Computed values

Within B3LYP-D4/C-PCM, the first transition state for Al–Sb bond cleavage in Al(OH)$_2$(H$_2$O)-SbH$_2$ (AlSb cluster model) by HBr in water (3 further explicit waters, etchant at 1 mol/L, its parts already together, a path on which the metal first binds the new group; at this point: Al-Br forms) is found to have an Al-Sb bond distance (bond to the leaving group) of 2.653 Å, an imaginary frequency (absolute value) of 48 1/cm, an interatomic distance r(Al-Br) for the developing bond of 3.009 Å and a ∠(forming bond, bond to LG) of 84 deg.

transition state 3 in the aqueous-phase Al–Sb scission of the AlSb model cluster Al(OH)$_2$(H$_2$O)-SbH$_2$ by HF (3 further explicit waters, etchant at 1 mol/L, a path on which the metal first binds the new group; at this point: H transfer) was studied in B3LYP-D4/C-PCM, where its Al-Sb bond distance (bond to the leaving group) equals 4.182 Å and its imaginary frequency (absolute value) equals 1274 1/cm.

the first reaction intermediate formed when HF breaks the Al-Sb bond of Al(OH)$_2$(H$_2$O)-SbH$_2$ (a model cluster for AlSb) in water (3 further explicit waters, etchant at 1 mol/L, a path on which the metal first binds the new group; at this point: with the bond whole and a new group other than water on the metal) was studied in B3LYP-D4/C-PCM, where its Al-Sb bond distance (bond to the leaving group) equals 2.659 Å, its interatomic distance between Al and F in the new bond equals 1.711 Å and its angle θ between the newly formed bond and the bond to the leaving group (LG) equals 117 deg.